Simulation summary

When a surface Co atom (bonded to H and 9 Co, and to Si of the adsorbate; 0.1 Å above the adsorbate-free surface's top heavy atom; one of 2 alike) beside reacted SiH2Cl2 (split into Cl2Si (on Co) and 2 × H (on Co)) on bare Co(0001) surface (coverage 1.19 per nm²) is calculated with r2SCAN ΔSCF on r2SCAN+rVV10 geometries (remark: its lab check passed, but had no case like this; other products may be lower; about the mean of a spin-split line), the core-level Co 2p3/2 binding-energy shift (relative to the substrate's own line) is 0.05 eV, the initial-state part of the Co 2p3/2 shift (relative to the substrate's own line) is -0.12 eV and the final-state (screening) part of the Co 2p3/2 shift (relative to the substrate's own line) is 0.17 eV.

We ran PBEsol ΔSCF on r2SCAN+rVV10 geometries on a surface Co atom (bonded to 7 Si, and to Si of the adsorbate; 0.5 Å below the adsorbate-free surface's top heavy atom) beside reacted SiH2(NHtBu)2 (split into C8H21N2Si (on Co and Si) and H (on Co and Si)) on Si-terminated bare CoSi2(111) surface (outermost trilayer Si-Co-Si) (coverage 0.91 per nm²) (remark: its lab check passed, but had no case like this; other products may be lower) and found that its core-level Co 2p3/2 binding-energy shift (relative to the substrate's own line) is 0.15 eV.